DFT results

Compound  System  Theory  Remark  Isotropic hyperfine parameter for ⁶⁹Ga [MHz]  ⁶⁹Ga hyperfine tensor principal component with the smallest absolute value [MHz]  Gallium-69 principal hyperfine parameter A of intermediate magnitude [MHz]  ⁶⁹Ga hyperfine tensor eigenvalue of greatest magnitude [MHz]
amorphous Ga2O3  Ga atom (neighbours O at 1.90, 1.94, 1.95, 1.97 and 1.98 Å; nearest metal Ga at 2.76 Å; 4.47 Å from the defect) at an O vacancy (charge +1; the missing O was bonded to 3 Ga; nearest metals Ga at 1.9 Å, Ga at 2.3 Å, Ga at 2.9 Å, Ga at 3.2 Å and Ga at 3.5 Å)  DFT (r2SCAN)  not checked against measurements; a learned potential made the glass; this method's Ga and In couplings were 30 to 70% too small in two measured radicals; the isotropic part lacks core polarization; this form is never the stable one in HSE06  24.8  24.3  24.6  25.7
reduced-density amorphous InGaZnO4 (ρ = 4.75 g cm⁻³)  Ga atom (neighbours O at 1.81, 1.83 and 1.83 Å; nearest metal In at 3.02 Å; 2.05 Å from the defect) at an O vacancy (charge +1; the missing O was bonded to 2 In, 1 Ga and 1 Zn; nearest metals Ga at 2.1 Å, In at 2.1 Å, Zn at 2.6 Å, In at 2.6 Å and Zn at 3.5 Å)  DFT (r2SCAN)  not checked against measurements; a learned potential made the glass; this method's Ga and In couplings were 30 to 70% too small in two measured radicals; the isotropic part lacks core polarization; this form is never the stable one in HSE06  605  576  577  661